Calculated properties

trigonal SnGeSi(11-20) surface (space group P3m1), 8.3 Å thick hydrogen-passivated film / optB86b-vdW / calculated Eg^dir: 1.171 eV
monoclinic CdHg2Te3 (space group C2), Ga-for-Hg substitution, 1 out of 8 / DFT (PBE) / energy of substitution: 0.3 eV
rock-salt TiN (space group Fm-3m), (001) surface, 14.7 Å film / DFT (PBEsol) / WF: 2.9 eV [experiment: TiN (Fm-3m): work function 3.75 eV]
zinc-blende GaP (space group F-43m), (110) surface, 5.8 Å film / SevenNet-0 (machine-learned potential) / E_surf: 0.7 J m⁻² [experiment: surface energy 1.9 J/m² (zinc-blende, (110) face)]
rhombohedral GeSb2Se4 (space group R3m), free-standing 2D crystal, 1 layer thick / DFT (LDA) (remark: doubtful) / E_vac − E_VBM: 5.9 eV
rhombohedral ordered GeTe0.25Se0.75 (space group R3m) / GW (G0W0 from PBE) (remark: doubtful: the gap is so narrow that the bands may be crossed or inverted) / calculated electronic band gap: 0.1 eV
rhombohedral GeSb2Se2Te2 (space group R3m), free-standing 2D crystal, 1 layer thick / DFT (LDA) (remark: doubtful) / E_vac − E_VBM: 6.0 eV
rhombohedral GeBi2Te4 (space group R3m), free-standing 2D crystal, 1 layer thick / rev-vdW-DF2 / heat of formation: -0.1 eV atom⁻¹
tetragonal BaSr5GaBiO2 (space group P4/mmm) / SevenNet-l3i5 (machine-learned potential) / arithmetic mean of the Voigt and Reuss shear moduli: 16.10 GPa / Hill Young's modulus EH: 40.68 GPa / C11: 49.20 GPa / C12: 22.15 GPa / C13: 16.18 GPa / C33: 50.26 GPa
orthorhombic OsPtO4 (space group Cmmm) / DFT (PBE) / lowest zone-center optical phonon frequency (negative if imaginary): 23.81 cm⁻¹
tetragonal Mg2ZnAs2P4 (space group P-42m) / DFT (r2SCAN) / V/N: 22 Å³ per atom
cubic Au3Li(111) surface (space group Pm-3m), 11.5 Å thick / r2SCAN+D3(BJ) (remark: doubtful) / DOS within ~0.2 eV of EF: 0.382 states/eV per atom
monoclinic Hf4Zr6AlVN12 (space group C2) / AM05 / DOS within ~0.4 eV of EF: 0.341 states/eV per atom / spin polarisation near the Fermi level: 10.32 % / maximum local spin moment: 1.059 μ_B
SiGe (space group P3m1), neutral Ge vacancy (site 4 of 4), 32-atom cell / DFT (PBEsol) / mean outward displacement of first-shell atoms from the defect site: -0.197 Å / largest displacement magnitude among host-lattice atoms: 0.460 Å
monoclinic Ti4NbRuC3N3 (space group Pm) / PET-MAD-S 1.6 (machine-learned potential) / heat of formation: -1.1 eV atom⁻¹
orthorhombic Ga3As2Sb (space group Imm2) / r2SCAN+rVV10 (remark: doubtful: it includes the strain energy of another functional's geometry) / heat of formation: -0.3 eV atom⁻¹
MnZnF2Cl2 (space group Cmmm), (100) surface, 10.2 Å film / DFT (PBEsol) / average distance from each atom to its closest neighbor: 2.139 Å / film thickness (nucleus to nucleus): 9.048 Å / shortest nearest-neighbor distance: 1.971 Å
tetragonal HfZrGe2O8 (space group I-4), N-for-O substitution (site 2 of 2), 1 out of 16 / HSE06@PBE / calculated maximum bandgap in the neighbourhood of the Fermi energy: 2.705 eV / calculated HOMO-LUMO energy gap ΔEHL: 2.579 eV / M_tot per cell: 1 μ_B / maximum local spin moment: 0.274 μ_B
Pt2Al3, slab model of the (10-10) surface, around 11 angstroms thick, outermost aluminum swapped out for titanium / DFT (PBEsol) / WF: 4.2 eV
WC-type NbN, neutral H interstitial, supercell of 36 atoms / DFT (PBEsol) / DOS within ~0.4 eV of EF: 0.098 states/eV per atom
tetragonal Hf2GeSiO8 (space group I-4) / DFT (PBEsol) / calculated maximum bandgap in the neighbourhood of the Fermi energy: 4.515 eV / calculated HOMO-LUMO energy gap ΔEHL: 4.515 eV
trigonal Zn3In2Te6 (space group P3m1) / PBEsol0 / calculated maximum bandgap in the neighbourhood of the Fermi energy: 0.635 eV / calculated HOMO-LUMO energy gap ΔEHL: 0.635 eV
tetragonal CaNi2Ge2(100) surface (space group I4/mmm), 8.1 Å thick / DFT (PBEsol) / DOS within ~0.2 eV of EF: 0.572 states/eV per atom
orthorhombic Au3Bi (space group Pmmn) / MS2 (remark: doubtful: it includes the strain energy of another functional's geometry) / heat of formation: 0.0 eV atom⁻¹